{"compound": "C8H7CuO2S", "space_group": "Pc", "system": "conduction-band electrons", "method": "HSE06 with spin–orbit coupling", "peak relaxation-time-normalized power factor at 300 K [×10¹⁰ W/(m K² s)]": 3.4, "peak relaxation-time-normalized power factor at 600 K [×10¹⁰ W/(m K² s)]": 7.8, "peak relaxation-time-normalized power factor at 900 K [×10¹⁰ W/(m K² s)]": 11}
{"compound": "cubic PbS(100) covered by monoclinic Ga2O3(100)", "method": "r2SCAN+rVV10 with HSE06 band edges", "remark": "this method missed its lab check", "barrier height for electrons going from PbS to Ga2O3 [eV]": 0.84}
{"compound": "NiPd7", "space_group": "Fm-3m", "method": "DFT-r2SCAN", "enthalpy of formation [eV per atom]": 0.01}
{"compound": "ScCo8", "space_group": "I4/mmm", "method": "r2SCAN with spin–orbit coupling", "anisotropy constant K [MJ/m³]": -0.24, "E_MAE [meV per magnetic atom]": -0.019}
{"compound": "Pd2Cu3Au", "space_group": "Cmmm", "method": "DFT-r2SCAN", "modulus of the gold nuclear quadrupole coupling e²Qq/h [MHz]": 161, "highest Au NQR frequency [MHz]": 80.6}
{"compound": "CaRuZn", "space_group": "Imma", "method": "DFT-r2SCAN", "first (lowest) plasmon energy [eV]": 13.39}
{"compound": "Bi2F8Zn", "space_group": "C2/m", "system": "p-type carriers", "method": "HSE06 with spin–orbit coupling", "absolute Seebeck coefficient S(T = 900 K) at doping level N = 1e+18 cm⁻³ [μV K⁻¹]": 767, "absolute Seebeck coefficient S(T = 900 K) at doping level N = 1e+19 cm⁻³ [μV K⁻¹]": 569, "absolute Seebeck coefficient S(T = 900 K) at doping level N = 1e+20 cm⁻³ [μV K⁻¹]": 371, "absolute Seebeck coefficient S(T = 900 K) at doping level N = 1e+21 cm⁻³ [μV K⁻¹]": 177}
{"compound": "AgAl2Au2Ca", "space_group": "P-3m1", "method": "DFT-r2SCAN", "EFG tensor eigenvalue V_zz for Au [×10²¹ V/m²]": 12.1, "EFG asymmetry parameter η at the Au site": 0.00, "modulus of the gold nuclear quadrupole coupling e²Qq/h [MHz]": 160, "highest Au NQR frequency [MHz]": 80.2}